Simulation summary

When the band of the antisymmetric C-H stretch of CH3 bonded to N (the lower in wavenumber of 2 such; 5 modes per cell) at the reacting site after the step O-H* + HfCp(NMe2)3 → O-Hf(C5H5)(NMe2)2* + HNMe2 on α-cristobalite SiO2(101) with 4.9 single silanols per nm² (1.6 nm² cell) is calculated with rev-vdW-DF2 (remark: the product may have lower forms), the bond length averaged over the stretching bonds is 1.108 Å.

When the band of the Si-As stretch of AsH2 bonded to Si (mixed with the motion of the slab's own bonds; one mode per cell) at the reacting site after the step AsH3(g) → AsH2* + H* (at the two atoms of one dimer (bare Si and bare Ge)) on clean Si(001)-(2×1) surface (cell area 2.4 nm²) is calculated with GGA-PBEsol (remark: the product may have lower forms), the bond length averaged over the stretching bonds is 2.385 Å.

When the band of the Hf-O stretch of O bonded to C and Hf (mixed with the torsion of NH2 bonded to Si; one mode per cell) at the reacting site after the step N-H* + Hf(MeCp)2Me(OMe) → N-Hf(MeCp)2(OMe)* + CH4 on β-Si₃N₄(0001) with NH₂ and NH coverages of 6.0 and 6.0 nm⁻² (cell area 1.5 nm²) is calculated with r2SCAN+rVV10 (remark: the product may have lower forms), the bond length averaged over the stretching bonds is 1.960 Å and the longitudinal Cartesian force constant between the bonded atoms is 16.9 eV/Å².